formula & space group & system & functional & remark & result \\
\hline
Nb2WMoS8 & P3m1 & +3% biaxial strain in the (0001) plane, other dimensions held & LDA & doubtful & DOS near EF (about ±0.4 eV) 0.373 states/eV per atom \\
MoSi7C8 & R3m & +1% uniaxial strain along [0001], other dimensions held & PBEsol & - & DOS near EF (about ±0.4 eV) 0.123 states/eV per atom; strain energy 1.730 meV per atom; longitudinal stress in uniaxial tension (+) or compression (−) 5.176 GPa \\
ordered Rb0.5K0.5Mn2As2 & Cmmm & - & PBE & - & net spin moment 0.0 Bohr magnetons per atom \\
InVP2Cl2 & Pm & +1% biaxial strain in the (100) plane & revPBE & - & net spin moment 0.3 Bohr magnetons per atom \\